Simulation summary

orthorhombic iron tetraboride(010) surface, 7.9 Å thin film by DFT-r2SCAN -> density of states within about 0.2 eV of the Fermi energy 0.298 states/eV per atom, spin polarisation near the Fermi level -32.32 %, maximum local spin moment 1.103 μ_B
iron diantimonide(001) surface in Pnnm, 7.8 Å thin film by DFT-r2SCAN (remark: doubtful) -> density of states within about 0.2 eV of the Fermi energy 0.687 states/eV per atom
ZrNbN2 in P-6m2, (11-20) surface, 9.1 Å film by AM05 -> density of states within about 0.2 eV of the Fermi energy 0.552 states/eV per atom
ZrIr3, (111) film, about 9 Å thick by DFT-PBEsol -> density of states within about 0.2 eV of the Fermi energy 1.131 states/eV per atom